First-principles data

An O atom (in C7H12HfNO2; bonded to H, O and Hf; donating an H bond to O) of the adsorbed product of the step O-Hf(C5H5)(NMe2)2* + H2O2 → O-Hf(C5H5)(NMe2)(OOH)* + HNMe2 (earlier: HfCp(NMe2)3 binds at O-H and loses NMe2 as HNMe2) on α-cristobalite SiO2(101) surface with 4.9 single silanol groups per nm² (surface coverage 0.61 nm⁻²) was studied in r²SCAN ΔSCF on r²SCAN+rVV10 geometries (remark: not checked against measurements; the product may have lower forms), where its initial-state part of the O 1s shift (relative to O bonded to H and O in gaseous H2O2) equals 0.44 eV.
An O atom (in ClMoO2; bonded to Mo, and to Zn of the surface) of the adsorbed product of the step MoO2Cl2 → MoO2Cl* + Cl* on bare wurtzite ZnO(10-10) (coverage 0.75 per nm²) was studied in r²SCAN ΔSCF on r²SCAN+rVV10 geometries (remark: not checked against measurements; the product may have lower forms), where its O 1s BE shift, initial-state part (reference: O bonded to Mo in gas-phase MoO2Cl2) equals -0.58 eV.
An O atom (in ClMoO2; bonded to Mo; accepting an H bond from O; one of 2 alike) of the adsorbed product of the step O-H* + MoO2Cl2 → O-MoO2Cl* + HCl on hydroxylated (111)-oriented MgO slab with 13.1 bridged OH groups per nm² (surface coverage 1.09 nm⁻²) was studied in r²SCAN ΔSCF on r²SCAN+rVV10 geometries (remark: not checked against measurements; the product may have lower forms), where its O 1s BE shift, initial-state part (reference: O bonded to Mo in gas-phase MoO2Cl2) equals -3.95 eV.
Within r²SCAN ΔSCF on r²SCAN+rVV10 geometries, an O atom (bonded to Mo, and to Ga of the surface; one of 2 alike) of intact adsorbed MoO2Cl2 on bare GaAs(110) surface (surface coverage 0.74 nm⁻²) (remark: not checked against measurements) is found to have an O 1s BE shift, initial-state part (reference: O bonded to Mo in gas-phase MoO2Cl2) of 0.25 eV.
An O atom (in Cl4MoO; bonded to Mo) of reacted MoOCl4 (split into Cl3MoO (on O) and Cl (on Hf)) on amorphous HfO2 with 6.7 OH per nm² (coverage 0.84 per nm²) was studied in r²SCAN ΔSCF on r²SCAN+rVV10 geometries (remark: not checked against measurements; one small patch, and a learned potential made the glass; other products may be lower), where its O 1s BE shift, initial-state part (reference: O bonded to Mo in gas-phase MoOCl4) equals -1.92 eV.
A surface O atom (bonded to 4 La; 1.0 Å below the adsorbate-free surface's top heavy atom) beside the adsorbed product of the step Hf(NMe2)4 → Hf(NMe2)3* + NMe2* on unfunctionalized (0001) face of hexagonal La2O3 (surface coverage 0.83 nm⁻²) was studied in r²SCAN ΔSCF on r²SCAN+rVV10 geometries (remark: its lab check passed, but had no case like this; the substrate's O line converged slowly; the product may have lower forms), where its initial-state part of BE(O 1s) − BE(substrate O 1s) equals -0.27 eV.
Within PBEsol ΔSCF on HSE06 geometries, an O atom (bonded to 1 H at 0.97 Å, 1 Al at 1.80 Å and 1 Zn at 2.01 Å; bonded to the added H; 0.1 Å into the amorphous InGaZn4O7 from the interface) at C on O's site with added H (charge 0; spin moment 1 μB; 1.4 Å into the amorphous InGaZn4O7 from the interface) in a stack of a-Al2O3 on a-InGaZn4O7 (remark: atoms' shifts narrowly missed their lab check; one small model of the interface; includes a wider rearrangement of the stack; a lower structure may be missing) is found to have an initial-state contribution to the O 1s core-level shift relative to the mean line position inside defect-free amorphous InGaZn4O7 of 0.98 eV and a total minus initial-state O 1s BE shift, both measured from the mean line inside the amorphous InGaZn4O7 with the defect absent of 1.17 eV.
An O atom (bonded to 1 H at 0.97 Å and 1 Si at 1.60 Å with an angle of 125°; bonded to the added H; 1.2 Å into the amorphous SiO2 from the interface at the C face (000-1) of 4H-SiC) at interstitial H (charge 0; spin moment 1 μB; 1.0 Å into the amorphous SiO2 from the interface at the C face (000-1) of 4H-SiC) in a stack of nitrided SiO2 film on the polar 4H-SiC surfaces was studied in PBEsol ΔSCF on HSE06 geometries (remark: atoms' shifts narrowly missed their lab check; one small model of the interface; the H stays a proton, with its electrons on the stack's own atoms), where its initial-state contribution to the O 1s core-level shift relative to the mean line position inside defect-free amorphous SiO2 equals 0.03 eV and its total minus initial-state O 1s BE shift, both measured from the mean line inside the amorphous SiO2 with the defect absent equals -0.41 eV.
Within PBEsol ΔSCF on HSE06 geometries, an O atom (bonded to 2 Si at 1.60 Å with an angle of 148°; 3.4 Å from the defect's centre; 6.6 Å into the amorphous SiO2 from the interface) at a Si dangling bond (backed by three O) (charge 0; spin moment 1 μB; 3.3 Å into the amorphous SiO2 from the interface) in a stack of Si(001)–SiO2 interface model 4 (remark: atoms' shifts narrowly missed their lab check; one small model of the interface) is found to have an initial-state contribution to the O 1s core-level shift relative to the mean line position inside defect-free amorphous SiO2 of -0.10 eV and a total minus initial-state O 1s BE shift, both measured from the mean line inside the amorphous SiO2 with the defect absent of 0.00 eV.
Within PBEsol ΔSCF on HSE06 geometries, an O atom (bonded to 2 Si at 1.65 to 1.66 Å with an angle of 145°; 1.7 Å from the defect's centre; 0.1 Å into the Si from the Si/SiO2 interface at the channel's upper face) at a Si dangling bond (backed by two Si and one O) (charge 0; spin moment 1 μB; 0.6 Å into the Si from the Si/SiO2 interface at the channel's upper face) in a stack of Hf0.5Zr0.5O2/SiO2/Si(001) (remark: atoms' shifts narrowly missed their lab check; one small model of the interface) is found to have a contribution of initial-state effects to the oxygen 1s XPS shift compared with the same atom without the defect of 0.02 eV and a contribution of final-state screening to the oxygen 1s XPS shift compared with the same atom without the defect of -0.14 eV.
An O atom (bonded to Ru, and to Zn of the surface) of intact adsorbed RuO4 on bare amorphous InGaZnO4 (coverage 0.86 per nm²) was studied in r²SCAN ΔSCF on r²SCAN+rVV10 geometries (remark: its lab check passed, but had no case like this; one small patch, and a learned potential made the glass), where its initial-state part of BE(O 1s) − BE(substrate O 1s) equals 2.09 eV.
An O atom (bonded to 1 Si at 1.61 Å and 1 Ti at 1.88 Å with an angle of 140°; bonded to the added Ti; 0.2 Å into the amorphous SiO2 from the interface) at Ti on Hf's site (charge -1; spin moment 1 μB; at the interface) in a stack of a-HfO2 on a-SiO2 was studied in PBEsol ΔSCF on HSE06 geometries (remark: atoms' shifts narrowly missed their lab check; one small model of the interface; includes a wider rearrangement of the stack), where its contribution of initial-state effects to the oxygen 1s XPS shift compared with the same atom without the defect equals -0.32 eV and its contribution of final-state screening to the oxygen 1s XPS shift compared with the same atom without the defect equals -0.09 eV.